LAK on r²SCAN geometries run on a-In-Ga-O (cation ratio In:Ga = 1:2), O atom (neighbours Ga at 1.86 Å (which has 5 O), Ga at 1.98 Å (4 O), In at 2.07 Å (5 O); 2.44 Å from the defect) at interstitial H (charge -1; as H on metal; nearest metals Ga at 1.6 Å, Ga at 2.0 Å, Ga at 2.9 Å, Ga at 3.0 Å and In at 3.1 Å) (remark: such values missed their lab check; a learned potential made the glass; usually not the lowest form at this charge) finished: ¹⁷O QCC (C_Q) = 5.70 MHz, quadrupole asymmetry parameter η = 0.11